First-principles data

HSE06 hybrid DFT predicts that a (010)-oriented Al2GaCuIr2Ti3 surface (Amm2, #38) (film 12.4 angstroms in thickness) has a density of states within about 0.2 eV of the Fermi level of 0.461 states/eV per atom.
BEEF-vdW gives a (111)-oriented AgPd3 surface (Pm-3m, #221) (film 11.3 angstroms in thickness) (remark: doubtful) a density of states within about 0.2 eV of the Fermi level of 1.201 states/eV per atom.